TiN (Fm-3m), A step (close-packed, with a square microfacet) on the N-ended (111) surface, unreconstructed, one layer high, from the vicinal (335) surface with terraces 9.5 Å wide, lowest-energy edge termination in PBEsol at midway chemical potentials, whose least coordinated atom is N with 3 neighbours, with 0.33 fewer N atoms per period than the crystal and its terraces would have | RPBE on rescaled PBEsol geometries (remark: such dipoles came out smaller than the few measured ones) | electric dipole moment of one repeat length of step (positive for work function change ΔΦ < 0): 1.027 D